First-principles data

CHCHCHCHC(ads) → CHCHCHC(ads) + CH(ads) on C54-phase TiSi2(111) with Si termination
functional: optB88-vdW//rev-vdW-DF2
remark: not checked against measurements; the surface itself rearranges
reaction energy relative to isolated adsorbed species, without coadsorbate interactions: 0.25 eV

CCN(ads) → CN(ads) + C(ads) on θ-CuAl2(001) with Al termination
functional: r²SCAN+rVV10//rev-vdW-DF2
remark: the same calculation in rev-vdW-DF2 missed its lab check; the surface itself rearranges
activation barrier relative to the adsorbed reactant: 2.04 eV

hydrogenated a-SiC containing 42 atom % H (Si40C44H60 supercell), reaction Si-C + NH3 → Si-NH2 + H-C of one molecule with one Si-C bond, at one 1.92 Å bond picked for a low transition state, with the attacked Si bonded to 1 H and 3 C, and the leaving C to 4 Si at angles of 82°, 110° and 130° to the bond, in the product
functional: r²SCAN+rVV10
remark: the glass is a bond-switching model; the molecule falls apart with no barrier
distance of the departing carbon atom from the attacked silicon atom: 3.23 Å
Si(attacked)–N(molecule) distance: 1.74 Å
r(N_mol···H_transferred): 1.95 Å
leaving C–transferred H separation: 1.10 Å

β-Si3N4, In incorporated on the Si sublattice
functional: r²SCAN with HSE06 band edges
remark: an unsure finite-size correction; the carriers may be the host's own; a charge may not be stable; the host's gap may be too narrow; this method missed its lab check
trap level Et − Ev (-/3-): 5.45 eV
trap depth Ec − Et (-/3-): 0.32 eV

InGaZnO4 (amorphous, low density, 5.53 g/cm³), Zn atom (bonded to 5 O; 3.80 Å from the defect) at an O vacancy holding one H (charge +1; as H on metal; the missing O was bonded to 1 Ga and 3 Zn; nearest metals Ga at 1.9 Å, Zn at 2.1 Å, Zn at 2.7 Å, Zn at 3.3 Å and Zn at 3.4 Å)
functional: r2SCAN
remark: not checked against measurements; a learned potential made the glass; without the cell's charged background, about 0.2 eV higher per unit of positive charge; with the core hole its sign may differ
initial-state Zn 1s core-level binding energy shift relative to the Zn average in the defect-free film: -0.24 eV
Zn 1s BE shift (initial state only, same atom, defective minus pristine): 0.05 eV

alpha-Al2O3, interstitial H neighboring an O vacancy defect, charge -3, atom: O with 3 Al at 1.75 to 1.84 Å, 2.9 Å from the defect
functional: HSE06 ΔSCF on r²SCAN geometries
remark: such values missed their lab check
O 1s binding energy shift with respect to the pristine bulk: -2.43 eV

gaseous EtPO3H2, name: ethylphosphonic acid
functional: ωB97M-V//ωB97X-D3(BJ)
contribution of oxygen 2p atomic orbitals to the molecular orbital that loses an electron on vertical ionization: 76 %
contribution of carbon 2p atomic orbitals to the molecular orbital that loses an electron on vertical ionization: 14 %
RMS radius of the orbital vacated by vertical ionization: 1.6 Å

elementary step 1,3-cyclohexadiene* → cyclo[CH2CHCHCHCHCH]* + H* over Mo(110), chd: 1,3-cyclohexadiene
functional: harmonic transition-state theory on optB88-vdW//rev-vdW-DF2
remark: the same calculation in rev-vdW-DF2 missed its lab check on barriers
lg(k_fwd/s⁻¹) at 200 °C: 11.3
lg(k_fwd/s⁻¹) at 300 °C: 11.7
lg(k_fwd/s⁻¹) at 400 °C: 11.9
log10 of the reverse rate constant in s⁻¹ at 300 °C, per site at unit coverages: 5.5
log₁₀ of the surface reaction probability per collision from the gas phase at 300 °C: 0.0

reaction Rh(cod)(Cp)* → Rh(cyclo[CCHCHCHCH])(cod)* + H* on Rh(111) precovered with 3.8 NH per nm², 1.57 nm² cell, cod: 1,5-cyclooctadiene
functional: rev-vdW-DF2
remark: this method missed its lab check on clean surfaces' barriers; any barrier to entering the layer is left out
transition-state energy relative to the gas-phase reactant: -0.74 eV

amorphous In-Ga-Zn oxide (In:Ga:Zn = 1:3:2), O atom (bonded to 1 In and 2 Ga; 3.00 Å from the defect) at an O vacancy holding two H (charge 0; as two H on metals; the missing O was bonded to 2 In and 1 Ga; nearest metals In at 1.8 Å, Ga at 1.8 Å, In at 2.3 Å, Ga at 3.1 Å and Ga at 3.2 Å)
functional: HSE06 on r²SCAN geometries
remark: such values missed their lab check; a learned potential made the glass
¹⁷O quadrupolar coupling constant C_Q: 5.79 MHz

AlH3(N(CH3)3) adsorbed on Al/Ni-terminated NiAl(110) precovered with 2.4 acac per nm², 1.64 nm² cell, acac: acetylacetonate
functional: r²SCAN+rVV10//rev-vdW-DF2
remark: the same calculation in rev-vdW-DF2 missed its lab check on clean surfaces
adsorption energy (negative values indicate binding): -2.17 eV

a-InGaZnO (In:Ga:Zn = 2:1:1), O atom (bonded to 2 In and 1 Ga; 3.11 Å from the defect) at interstitial H (charge +1; as a hydroxyl; nearest metals In at 2.7 Å, In at 2.7 Å, In at 2.8 Å, In at 3.2 Å and Ga at 3.4 Å)
functional: r2SCAN
remark: such values missed their lab check; a learned potential made the glass; the sign means little, as η is near 1
¹⁷O quadrupolar coupling constant C_Q: -4.76 MHz
electric-field-gradient (EFG) asymmetry η: 0.99

ligand loss from Ti(N(CH3)2)4* to give Ti(N(CH3)2)3* and N(CH3)2* on aluminum-terminated Al3Ti(110)
functional: rev-vdW-DF2
remark: this method puts whole depositions too far uphill
reaction energy relative to isolated adsorbed species, without coadsorbate interactions: -1.34 eV

gas-phase ligand exchange Al(CH3CH(CH3)O)(CH3)2 + AlH3 → AlH(CH3CH(CH3)O)(CH3) + AlH2(CH3)
functional: ωB97X-D3(BJ)
new Al–H bond length in the first product: 1.59 Å
Mayer bond order of the new Al-H bond in the first product: 0.96
Hirshfeld atomic charge of aluminum in product 1: 0.58 e
d(Al–C) of the new bond in the second product: 1.95 Å
MBO of the newly formed Al–C bond in product 2: 1.07
q_Hirshfeld(Al) in product 2: 0.52 e

gas-phase reaction SiBr3I → SiBr2I + Br
functional: ωB97M-V//PBE0-D3(BJ)
remark: not checked against measurements
reaction enthalpy at 298 K: 355.1 kJ mol⁻¹

diamond cubic Si (Fd-3m, no. 227), interstitial N neighboring a substitutional Sb dopant, charge +1, spin 1/2, about Cs symmetry, nucleus: Sb with 4 Si at 2.57 to 2.67 Å, part of the defect, 3.32 Å from the atom with the most spin
functional: PBEsol on HSE06 geometries
remark: sensitive to the k-mesh; the isotropic part lacks core polarization; in a test radical the isotropic part was over 25% off the all-electron value
isotropic ¹²¹Sb hyperfine coupling constant: 618 MHz
¹²¹Sb dipolar hyperfine coupling T (A∥ = a_iso + 2T): -13.2 MHz

process e⁻ + In(OAc)3 → In(OAc)2⁻ + OAc (DEA, gas phase)
functional: PBE0-D3(BJ)//ωB97X-D3(BJ)
remark: not checked against measurements
thermochemical onset at 0 K: 1.35 eV

α-quartz SiO2, interstitial F neighboring Al incorporated on the Si sublattice, charge +1, spin 1/2, about C1 symmetry, nucleus: F with 1 O at 1.41 Å, part of the defect, 2.98 Å from the atom with the most spin
functional: HSE06
remark: a lower, rearranged state exists; HSE06, which gave the structure, may spread the hole too far
N↑ − N↓ in the atom's Voronoi cell: -0.001 electrons

F-doped stepped Ru(10-15) (one substitutional dopant in the top plane), F does not stay on-site when relaxed
functional: RPBE on rescaled rev-vdW-DF2 geometries
remark: the same calculation in rev-vdW-DF2 missed its lab check on pure metals
substitutional formation energy E_f (μ_F from gaseous HF minus 1/2 H2, μ_Ru from bulk solid Ru): -0.10 eV
segregation energy ΔE_seg referenced to a like site 3.9 Å beneath the surface (negative values favour this site): -4.76 eV

perovskite SrTiO3 with 1 La for Sr and 1 Sc for Ti in 8 formula units, one quasi-random cell, stress-free, space group R3
functional: r²SCAN+rVV10
remark: not checked against measurements
average Sr bond length: 2.731 Å
d_min of Sr bonds: 2.541 Å
CN_eff(Sr): 10.8
maximum atomic displacement of Sr relative to its ideal position: 0.08 Å
average La bond length: 2.660 Å
d_min of La bonds: 2.529 Å

bare W(110) vs. a-SiO2 (4.1 OH/nm²), initial uptake of HfCl4 after the inhibitor trimethoxy(propyl)silane (100 Pa; a full layer wherever it stays), precursor partial pressure 10 Pa
functional: transition-state theory on r²SCAN+rVV10 (no better than guessing on published processes)
remark: this method missed its lab check on sticking probabilities; first steps on ideal surfaces, not a film's selectivity; one patch of a glass that a learned potential made; the slab has a lower form; this approach missed its lab check on selectivity
log10 of the uptake selectivity for W(110) over SiO2 (ratio of rates) at 150 °C: 0.0

hydrogenated silicon-rich silicon nitride (SRN, a-SiN:H, H atomic fraction 13%) represented by Si52N56H16, reaction Si-N + H2 → Si-H + H-N of one molecule with one Si-N bond, lowest among the bonds of this kind examined
functional: PBE0-D3(BJ) on r²SCAN+rVV10 geometries
remark: the same calculation in r2SCAN+rVV10 missed its lab check on reaction energies; the glass is a bond-switching model
energy of the product minus that of the free molecule plus the empty glass: -0.95 eV

wet-etch reaction in which aqueous HF2⁻ breaks the Ge-Ge bond of germanium modeled as a GeH(GeH3)(OH)-GeH3 cluster, adduct-free direct pathway, 1 M etchant, 3 added explicit waters
functional: LC-ωPBE-D3(BJ)/SMD//B3LYP-D4
remark: this method missed its lab check; the change with temperature is unreliable; ωB97M-V's barriers for Ge and SiGe are far above those from measured etch rates
log10 of the per-bond transition state theory rate in s⁻¹ at 80 °C in 1 M etchant: -9.0

SiFN(CH3)2 on the Co/Si-terminated (100) surface of CoSi
functional: rev-vdW-DF2
shortest N–Si bond length between adsorbate and surface: 1.97 Å
shortest Si–Co bond length between adsorbate and surface: 2.15 Å
minimum Si-Si bond length between adsorbate and surface: 2.47 Å
intramolecular C–N bond length of the adsorbed species: 1.48 Å
intramolecular N–Si bond length of the adsorbed species: 1.89 Å
intramolecular Si–F bond length of the adsorbed species: 1.62 Å